DFT results

crystal & system & theory & remark & result \\
\hline
Si at the Σ13 (431)[1̄11] symmetric tilt grain boundary in fcc Cu & one solute atom per 0.98 nm² & DFT-r2SCAN & not checked against measurements & free-surface segregation energy, ΔE_seg^FS, relative to substitutional solute in bulk Cu, with the solute where cleavage leaves it (negative = segregation favored) -0.46 eV \\
P at the Cu/TiN coincidence phase boundary with (111) planes facing each other and Ti-terminated TiN & one solute atom per 0.66 nm², matched at 4:3 surface cells, rotated by 30°, TiN strained by -2.4% and -2.4% & DFT-r2SCAN & not checked against measurements; an idealized interface, with no sites tried inside the TiN; the conductor would break within itself first & free-surface segregation energy of a solute from a substitutional site in bulk Cu to the Cu fracture surface (negative if bound) -1.01 eV \\
Mo solute at the Cu(111)∥bcc-Ta(110) CSL interface & one solute atom per 0.78 nm², matched at 14:10 surface cells, rotated by 10.2°, Ta strained by 3.1% and -2.7% & DFT-r2SCAN & not checked against measurements; an idealized interface, with no sites tried inside the Ta; the conductor would break within itself first & free-surface segregation energy of a solute from a substitutional site in bulk Cu to the Cu fracture surface (negative if bound) -0.12 eV \\
Au atom at the Cu/Ta₂N coincidence interface with Cu(111) parallel to Ta-terminated trigonal Ta₂N(0001) & one solute atom per 0.72 nm², matched at 13:9 surface cells, rotated by 13.9°, Ta2N strained by -1.2% and -1.2% & DFT-r2SCAN & not checked against measurements; an idealized interface, with no sites tried inside the Ta2N; the conductor would break within itself first & free-surface segregation energy of a solute from a substitutional site in bulk Cu to the Cu fracture surface (negative if bound) -0.63 eV \\